| Crystal | Symmetry | System | Functional | Vacancy-induced change in total magnetic moment [Bohr magnetons] |
|---|---|---|---|---|
| Mg2Si2As3P | C2 | neutral Mg vacancy | r2SCAN meta-GGA | 1.99 |